EtNH2 adsorbed on bare α-Al2O3(0001), not dissociated, surface concentration 0.73E14 cm-2 | r2SCAN+rVV10 | shortest N-Al bond length between adsorbate and surface: 1.97 Å | largest-magnitude change in C-N bond length on adsorption (signed): 0.031 Å